When TaNbBi2 [Pmm2] (+1% biaxial strain in the (010) plane) is calculated with HSE, the calculated Eg is 0.00 eV.
We ran GGA-PBEsol on ScGaN2 [R-3m] (+1.6% uniaxial strain along [11-20]) and found that its V/N is 10.3 A^3/atom.
When Ta7Pt [I4/mmm, No. 139] (-1.5% strain applied along the [100] axis) is calculated with HSE, the V/N is 17.4 A^3/atom.
We ran rVV10 on CaClI [C2/m, No. 12] (at p = 0.5 GPa) and found that its lowest Γ-point phonon frequency excluding acoustic modes (imaginary reported as negative) is 40.76 cm-1.